DFT results

## double perovskite LiLa2ReO6, neutral Va_Re, 40-atom supercell, elemental reference states
HSE06 results
remark: doubtful: it includes the strain energy of another functional's geometry
E_form: 3.86 eV

## CsNa2Bi (P-3m1)
PBEsol+D3(BJ) results
computed gap between the highest occupied and lowest unoccupied levels: 0.195 eV

## Sc4SbTe3 (I4/mmm), neutral Sc_i, supercell of 32 atoms
LDA results
density of states within about 0.4 eV of the Fermi energy: 0.761 states/eV per atom

## Zr2VS4Te2 (Cm)
r2SCAN+D3(BJ) results
average interlayer spacing: 6.588 Å

## Na2ThAg2Se4 (C2/m)
r2SCAN results
ΔEf: -1.20 eV/atom

## InGa5AlSb7 (Cm), Ge_Sb (site 4 of 7), 1/21 substitution
LDA results
remark: doubtful: it includes the strain energy of another functional's geometry
substitution energy: 0.50 eV

## Ba2SeTe (P4/mmm), neutral Ba vacancy (next to 4 Se and 2 Te), 32-atom cell, from the pure elements
r2SCAN+rVV10 results
E_form: 7.34 eV

## La2Zn2AlIn (Cm)
r2SCAN results
mean atomic volume: 24.3 Å^3/atom

## Sb2SSeTe (Cm), two-dimensional structure, 2 layers thick
HSE06+D3 results
average nearest-neighbor distance ⟨dNN⟩: 2.756 Å
separation of the outermost nuclei along the surface normal: 17.27 Å
average interlayer spacing: 10.02 Å

## UCuSb2 (P4/nmm), (100) surface plane, 8.6 Å thick film
PBEsol results
magnetic moment per atom: 0.57 μ_B/atom

## Ni3AuZn2 (P4/mmm), (110) surface, 5.9 Å film
optPBE-vdW results
density of states within about 0.2 eV of the Fermi energy: 0.683 states/eV per atom

## K2Na3AuO4 (C2/m), Ca_K, 1/6 substitution
LDA results
remark: doubtful: the moment doesn't fit the electron count, so bands are partly filled on this k-mesh
computed maximum bandgap in the neighbourhood of the Fermi energy: 1.370 eV
computed gap between the highest occupied and lowest unoccupied levels: 0.000 eV